Computed values

We ran HSE06 on r2SCAN+rVV10 geometries on antipolar orthorhombic (Pbca) HfO2 with Ta on 12.5% of the cation sites and N on 6.25% of the anion sites (stress-free, one quasi-random Hf28Ta4O60N4 cell) (remark: not checked against measurements) and found that its highest filled level relative to the polar Pca21 phase's (aligned at the anions) is 0.09 eV and its lowest empty level relative to the polar Pca21 phase's (aligned at the anions) is -0.11 eV. We ran harmonic transition-state theory on RPBE//rev-vdW-DF2 on the conversion of H2O* + O* into 2 OH* on the Rh(211) slab (remark: the barrier may be too low, as DFT didn't follow the whole path) and found that its log10 of the backward rate constant in s⁻¹ (300 °C, per site at unit coverages) is 6.3. We ran r²SCAN on a Zn atom (bonded to 5 O; 2.59 Å from the defect) at interstitial H (charge +1; as a hydroxyl; nearest metals Zn at 2.4 Å, Zn at 2.5 Å, Zn at 2.6 Å, Zn at 2.8 Å and Zn at 2.9 Å) in amorphous InGaZnO_x (In/Ga/Zn molar ratio 1/3/6) (remark: not checked against measurements; a learned potential made the glass; includes a lasting rearrangement of the glass; without the cell's charged background, about 0.2 eV higher per unit of positive charge; with the core hole its sign may differ) and found that its initial-state Zn 1s binding-energy shift (relative to its element's mean in the defect-free film) is 0.45 eV and its initial-state Zn 1s binding-energy shift (relative to the same atom without the defect) is 0.18 eV. When the loss of one H atom from adsorbed SiH(CH3)3 to the Ir(111) surface, leaving Si(CH3)3* and H*, at a fluorine precoverage of 11.6 atoms per nm² (cell cross-section 1.03 nm^2) is calculated with harmonic transition-state theory on RPBE//rev-vdW-DF2 (remark: any barrier to entering the layer is left out; may be too fast, as any rise to the separated fragments isn't counted), the log10 of the reaction probability per collision from the gas (300 °C, if the layer doesn't block it) is -5.3. We ran r²SCAN on an O atom (bonded to 2 Ga and 1 Zn; to 2 Ga and 2 Zn without the defect; 3.37 Å from the defect) at an O vacancy (charge +2; the missing O was bonded to 1 In, 1 Ga and 1 Zn; nearest metals Ga at 1.7 Å, Zn at 2.4 Å, In at 2.9 Å, Zn at 3.1 Å and In at 3.6 Å) in non-crystalline InGaZnO4 formed by cooling at 270 kelvin per picosecond (remark: such values missed their lab check; a learned potential made the glass; the structure isn't a minimum in HSE06) and found that its quadrupole coupling C_Q of ¹⁷O is 6.00 MHz and its field-gradient asymmetry η is 0.53. When the aqueous cleavage of the Nb-N bond of NbO(OH)2-NHNbO(OH)2 (a cluster model of the oxidised surface of a nitride of Nb) by HF2⁻ (3 further explicit waters, etchant at 1 mol/L, a path on which the metal first binds the new group) is calculated with LC-ωPBE-D3(BJ)/SMD//B3LYP-D4 (remark: this method missed its lab check; the metal has fewer neighbors than in many solids, so may react far more easily than its film; the metal may hold too few waters; ωB97M-V's barriers on metals are below measured ones; forms with a further bridge, which can be much lower, were left out), the Gibbs energy barrier at 25 °C (largest rise from the reactants or any minimum reached first) is 37.7 kJ/mol and the log10 of the Eyring rate per bond in s⁻¹ (25 °C, 1 mol/L of etchant) is 6.2. When loss of one H atom from adsorbed AlH3 to the surface, forming AlH2* and H*, on Al-terminated Al3Ta(110) is calculated with optB88-vdW//rev-vdW-DF2 (remark: this method puts whole depositions too far uphill), the reaction energy (each species adsorbed separately) is 0.72 eV. When Ti3Al (space group P63/mmc) is calculated with r2SCAN+rVV10//rev-vdW-DF2 (remark: only collinear orders in a small cell were searched), the net magnetic moment per formula unit is 0.00 μB and the largest atomic moment is 0.24 μB. When the gas-phase reaction CH3C(NH)NH2 → CH3CN + NH3 is calculated with PBE0-D3(BJ) (remark: not checked against measurements), the reaction enthalpy at 298 K is 56.5 kJ/mol and the reaction entropy at 298 K and 1 bar is 138 J/(mol K). We ran r2SCAN + transition-state theory with r2SCAN vibrations on the silicon self-interstitial in trinickel silicide (space group Pm-3m, No. 221) (remark: this method missed its lab check on diffusion in compounds; its lowest form is Si on Ni's site plus Ni interstitial; uses lower magnetic states in which it wasn't relaxed) and found that its log10 of the defect's own diffusion coefficient in cm²/s at 300 °C is -6.8. We ran transition-state theory on rev-vdW-DF2//r2SCAN+rVV10 on MoO2Cl2 adsorbed on a full inhibitor layer of aniline (bound by aniline → aniline*; 1.8 per nm²) on bare (111) face of platinum (simulation cell cross-section 1.67 nm²) (remark: not checked against measurements; with estimated vibrations) and found that its Arrhenius activation energy of molecular desorption (400 °C) is 1.03 eV, its log10 of the rate constant of molecular desorption in s⁻¹ (250 °C) is 7.4, its log10 of the rate constant of molecular desorption in s⁻¹ (400 °C) is 9.7 and its log10 of the rate constant of molecular desorption in s⁻¹ (550 °C) is 11.1. When bismuth substituting for gallium in beta-gallia (space group C2/m, No. 12) (lowest-energy configuration for each charge state) is calculated with HSE06 (remark: not checked against measurements), the lowest principal value of the elastic dipole (positive if it expands the crystal) (charge 0) is 17.4 eV, the middle principal value of the elastic dipole (positive if it expands the crystal) (charge 0) is 18.5 eV and the highest principal value of the elastic dipole (positive if it expands the crystal) (charge 0) is 22.5 eV. We ran ωB97X-D3(BJ) on gaseous CoHF2⁻ (quartet, anion of: difluorohydridocobalt) and found that its Co-H distance is 1.635 Å, its Co-F distance (center to ligand) is 1.861 Å, its F-Co-F angle is 119 degrees, its smallest F-Co-H angle is 120 degrees and its largest F-Co-H angle is 121 degrees. When a Ti atom (bonded to 5 N at 1.94 to 2.12 Å; 4.1 Å from the defect's centre; 0.3 Å into the electrode from the electrode's outer plane) at H on O's site (2.6 Å into the amorphous HfO2 from the electrode's outer plane) in a stack of a-HfO2 between two TiN(001) contacts (5.2 extra O/nm²) is calculated with PBEsol ΔSCF on r2SCAN geometries (remark: atoms' shifts narrowly missed their lab check; one small model of the interface; the stack has a lower, rebuilt form; atoms move off their sites), the core-level Ti 2p3/2 binding energy (from the Fermi level, calibrated to one measured line) is 455.70 eV, the core-level Ti 2p binding-energy shift (relative to the mean line inside the electrode without the defect) is 0.19 eV, the initial-state part of the Ti 2p shift (relative to the mean line inside the electrode without the defect) is 0.18 eV and the final-state (screening) part of the Ti 2p shift (relative to the mean line inside the electrode without the defect) is 0.01 eV. We ran rev-vdW-DF2 with HSE06 band edges on ruthenium substituting for silicon in zinc-blende GeSi (space group F-43m, No. 216) (chemical potentials referenced to the elemental phases) (remark: not checked against measurements) and found that its formation energy with Fermi level in mid gap is 1.47 eV and its most stable charge with Fermi level in mid gap is 0.00 e. We ran HSE06-D3(BJ) on r2SCAN+rVV10 geometries on a single HCl molecule on a free-standing nanoporous h-BN monolayer (one N and its three nearest neighbours removed, 6 pore-edge atoms substituted by O) (transition-state structure for through-plane transport) and found that its calculated gap between the filled and empty levels at Γ (in a periodic sheet of 68 atoms) is 5.10 eV. We ran RPBE on r2SCAN geometries on amorphous Ru50Ta50 with one Ta atom replaced by Ge (arithmetic mean over sites) (remark: not checked against measurements; a learned potential made the glass; only 2 sites gave a value) and found that its substitution energy (against bulk Ge and bulk Ta) is 0.25 eV. When an interstitial K atom in amorphous hydrogenated silicon carbonitride, a-SiCN:H, containing 39 at.% H (defect charge +1, energetically preferred site of each cell, arithmetic mean over cells) is calculated with r²SCAN (remark: this method missed its lab check; the glass is a bond-switching model), the distance from K to its nearest atom is 2.59 Å. When F at the Σ13 (31-40)[0001] symmetric tilt grain boundary in hcp Ru (0.83 nm² per solute atom) is calculated with RPBE (remark: the same calculation in r2SCAN missed its lab check), the segregation energy from a substitutional site in bulk Ru (negative if bound) (most stable site) is -1.80 eV. We ran transition-state theory on HSE06-D3(BJ)//r2SCAN+rVV10 on SnCl4 adsorbed on Ge(100)-(2×1), with one H on each dimer atom (1.28 nm² cell) (remark: not checked against measurements) and found that its Arrhenius activation energy of molecular desorption (250 °C) is 0.53 eV, its log10 of the rate constant of molecular desorption in s⁻¹ (150 °C) is 9.7, its log10 of the rate constant of molecular desorption in s⁻¹ (250 °C) is 10.9, its log10 of the rate constant of molecular desorption in s⁻¹ (350 °C) is 11.7 and its log10 of the rate constant of molecular desorption in s⁻¹ (450 °C) is 12.3. When the Cl-loss channel forming TaFCl3⁻ in DEA to gaseous TaFCl4 is calculated with PBE0-D3(BJ)//ωB97X-D3(BJ) (remark: not checked against measurements), the thermochemical threshold energy at 0 K is 2.08 eV. We ran r2SCAN+rVV10 on ZrO2 in the polar orthorhombic Pca2_1 structure doped with Ge at 6.25% of cation sites and containing uncompensated O vacancies at 1.56% of O sites (no applied stress, one quasirandom Zr30Ge2O63 supercell, single-domain homogeneous reversal by way of the T phase (P4_2/nmc)) and found that its mean travel of the anions relative to the cations is 0.445 Å and its effective charge of an anion over its travel is -1.99 e. When the reaction [C4H9S]* + HfCl4 → Cl* + [C4H9S]HfCl3 at a full inhibitor layer of butanethiol (bound by BuSH → C4H9S* + H*; 5.1 per nm²), less one molecule per cell, on bare C54-TiSi2(001) (1.57 nm² cell, gas at 10 Pa) is calculated with transition-state theory on r2SCAN+rVV10 (remark: not checked against measurements; from a constrained structure, not a true saddle; the products lie above the transition state; the slab has a lower form; the top may be a constrained point on the way into the layer; with estimated vibrations), the Arrhenius activation energy of the reaction from the adsorbed state (250 °C) is 0.41 eV, the log10 of the prefactor of the reaction from the adsorbed state in s⁻¹ (250 °C) is 12.1, the log10 of the rate constant of the reaction from the adsorbed state in s⁻¹ (250 °C) is 8.1 and the log10 of the reaction probability per collision (250 °C) is -8.9. When gaseous WF6 (10 Pa in 100 Pa of N2) is calculated with unimolecular rate theory on ωB97M-V//PBE0-D3(BJ) (remark: this method missed its lab check on main-group rates), the log10 of an upper bound on the total one-step unimolecular decomposition rate in s⁻¹ (100 °C) is -47.6, the log10 of an upper bound on the total one-step unimolecular decomposition rate in s⁻¹ (200 °C) is -33.5, the log10 of an upper bound on the total one-step unimolecular decomposition rate in s⁻¹ (300 °C) is -24.4 and the log10 of an upper bound on the total one-step unimolecular decomposition rate in s⁻¹ (400 °C) is -18.0. When titanium substituting for silicon in 4H-silicon carbide (4H polytype, charge -1, spin 1/2, on the quasi-cubic site of Si, about C1 symmetry, nucleus: Ti with 4 C at 2.02 to 2.12 Å, part of the defect and with the most spin) is calculated with DD-PBE0 on HSE06 geometries (remark: not fully relaxed; sensitive to the k-mesh), the net spin on the atom (in its Voronoi cell) is 0.757 electrons. We ran PBEsol on randomly placed W vacancies in WSi2 (space group I4/mmm) (12.2 per 100 lattice sites, or 37% of the W sites) (remark: many defects may have changed form on relaxing; a cell changed shape, which a film might not allow) and found that its root-mean-square displacement of the atoms from their lattice sites is 0.33 Å and its largest principal strain against the perfect crystal at equal volume (in any cell, uncertain by up to 2 points) is 3.2 %. When the gas-phase protolysis TiCpCl3 + CH3OH → Ti(CH3O)CpCl2 + HCl is calculated with CCSD(T)//ωB97X-D3(BJ) (remark: the same calculation in ωB97M-V missed its lab check on transition metals' reaction enthalpies), the reaction enthalpy at 298 K is -2.6 kJ/mol. We ran DD-RSH-CAM on germanium substituting for silicon in β-molybdenum disilicide (remark: this method missed its lab check) and found that its only stable charge is 0.00 e. We ran r2SCAN-D4//ωB97X-D3(BJ) on the gas-phase dissociative ionization e⁻ + AlMe(OH) → Al(OH)⁺ + CH3 + 2 e⁻ (remark: not checked against measurements) and found that its thermochemical threshold energy at 0 K is 10.25 eV. We ran r2SCAN+rVV10 on a surface Hf atom (bonded to 4 O, and to F of the adsorbate; 0.8 Å below the adsorbate-free surface's top heavy atom) beside reacted HF (split into F (on Hf) and H (on O)) on clean monoclinic HfO2(001) surface (at a coverage of 0.95/nm²) (remark: the surface is metastable, as it has a lower form; other products may be lower) and found that its shortest bond length Hf-O is 1.92 Å, its longest bond length Hf-O is 2.21 Å and its bond length Hf-F (to the adsorbate) is 1.95 Å. We ran ωB97M-V//ωB97X-D3(BJ) on the gas-phase dissociative electron attachment e⁻ + SF2Br → SF2⁻ + Br (remark: not checked against measurements) and found that its thermochemical threshold energy at 0 K is -0.99 eV. When the surface reaction NH3(ads) + O(ads) → NH2(ads) + OH(ads) on Co/Si-terminated CoSi(100) is calculated with optB88-vdW//rev-vdW-DF2 (remark: not checked against measurements), the reaction energy (each species adsorbed separately) is -0.07 eV.